DFT (PBEsol) run on TiSi3C4 [Amm2], +1% biaxial strain in the (001) plane finished: calculated direct band gap = 1.653 eV